First-principles data

MgCuAgSiTe₄ (Pc) was studied in r2SCAN+rVV10, where its volume equals 29.0 Å³/atom.
Within an estimate of Ce³⁺'s light (r2SCAN+U ΔSCF and a learned potential's force constants), Ac₇Ca₁₄P₆NI₂₈ (P3) is found to have an estimated Stokes shift of Ce³⁺ of 0.40 eV and an estimated width of each of Ce³⁺'s two emission bands at 300 K of 264 meV.
Cs3Y2I9 (R-3c) was studied in DFT (r2SCAN), where its bulk modulus equals 10 GPa.
Within r2SCAN+rVV10, Bi₄Ag₅Se₄S₅ (I4/mmm) is found to have a volume of 22.7 Å³/atom.